DFT results

compound & symmetry & system & theory & remark & result \\
\hline
rhombohedral GST-124 (GeSb$_2$Te$_4$) & R$\bar{3}$m & - & r2SCAN & - & N(E) within ~0.4 eV of E$_F$ 0.429 states/eV per atom \\
ZrSSe & P63mc & neutral Zr interstitial, 24-atom cell & r²SCAN+rVV10 & doubtful & N(E) within ~0.4 eV of E$_F$ 0.471 states/eV per atom \\
(11$\bar{2}$0)-oriented rhombohedral ordered PbSe$_{0.5}$Te$_{0.5}$ surface & R$\bar{3}$m & 4.4 Å thick film & PBEsol & - & average nearest-neighbor distance 2.871 Å; slab thickness between the outermost nuclei 2.362 Å; shortest interatomic distance 2.821 Å \\
orthorhombic ordered In$_{0.5}$Ga$_{0.25}$Al$_{0.25}$Sb$_{0.25}$As$_{0.75}$ & Pmm2 & - & LDA & - & incompressibility 62 GPa \\
LaAg2Mg & Fm-3m & - & SCAN & - & N(E) within ~0.4 eV of E$_F$ 0.697 states/eV per atom \\
monoclinic ordered Sn$_{0.75}$Ge$_{0.25}$Te & Cm & (10$\bar{1}$0) biaxial strain ε = +1.2% (a {211} plane of the underlying cubic structure) & vdW-DF-cx & - & computed E$_{gap}$ (HOMO-LUMO) 0.084 eV \\
monoclinic ordered Ge$_{2.5}$Si$_{0.5}$N$_4$ & Pm & substitutional carbon on the nitrogen site (CN) (site 2 of 8), sublattice concentration 1/16 & PBE & - & total spin magnetic moment of the cell 1 Bohr magnetons; maximum atom-resolved spin moment 0.375 Bohr magnetons \\
(010)-oriented monoclinic ordered GeS$_{0.2}$Se$_{0.4}$Te$_{0.4}$ surface & Cm & 4.0 Å thick film & PBEsol & - & surface energy per unit area 0.2 J m-2 \\